| Compound | Symmetry | Case | Functional | Remark | Density of states within about 0.2 eV of the Fermi level [states/eV per atom] |
|---|---|---|---|---|---|
| Ca3Mg4 | I4/mmm | - | DFT (r2SCAN) | doubtful | 0.512 |
| SnSb3Te6 | Cm | 2D sheet, 2 layers | SOGGA | - | 0.359 |
| ZrRuAl | P-62m | - | MS-B86bl | - | 0.730 |
| Nb2WSi2 | P4/mbm | (101) surface, 9.3 Å film | HISS+SOC | - | 0.416 |
| La2AgF8 | C2/m | (010) face, 5.6 Å film | WC | - | 0.377 |
| Mg6Pt5Ag | P2/m | (001) face, 20.5 Å film | vdW-DF3-opt2 | - | 0.282 |
| Pd8GaGe2 | Immm | (001) face, 11.6 Å film | DFT (r2SCAN) | - | 0.407 |
| ScAu2Al | Fm-3m | (110) face, 4.6 Å film | MS-B86bl | doubtful | 0.505 |
| V8Sn | - | (101)-cut slab, about 12 Å thick ({310} on the underlying cubic axes) | DFT (r2SCAN) | - | 1.029 |
| Y2CoZn | P4/mmm | (110) surface, 4.8 Å film | HSEsol | doubtful | 0.594 |
| Mg3La3Ir2Au | P-62m | (10-10) face, 13.1 Å film | HISS | - | 0.471 |
| TaWSi4 | P4/mmm | - | WC | - | 0.215 |